First-principles data

Crystal; Symmetry; Case; Theory; Remark; Result
diamond cubic Si; Fd-3m; Au on Si's site next to interstitial O, charge 0, spin 1/2, about Cs symmetry, nucleus: Si with 4 Si at 2.36 Å, 3.83 Å from the atom with the most spin, mean of 2 alike; DD-PBE0 on HSE06 geometries; the isotropic part lacks core polarization; "²⁹Si Fermi contact term -21.7 MHz; ²⁹Si anisotropic hyperfine parameter b (with A∥ = a + 2b) -4.39 MHz"
In/Sb co-substituted rutile TiO2 (2 In and 2 Sb per 8 f.u., each replacing one Ti); -; lowest arrangement found, stress-free, space group Cmmm, the ideal rutile cell's axes a ≤ b, single domain at 0 K and fixed strain; LDA; "the same calculation in r2SCAN+rVV10 missed its lab check; a very soft mode makes the permittivity uncertain along one axis; functionals disagree over twofold along one direction; functionals disagree on whether it's polar; undoped rutile TiO2 comes out much too soft"; "mean static relative permittivity 820; total (electronic + ionic) dielectric constant along a 23.3; εb(0) 23.3; c-axis static κ 2410"